Calculated properties

With HISS, we obtain for Wᵢ in baddeleyite-type HfO₂ (net spin moment: 1 μB for charge +3, 0 μB for charge +2) (remark: the host also self-traps holes; such values missed their lab check) a FWHM at 0 K of the luminescence from hole capture by a centre of charge +2 of 0.48 eV.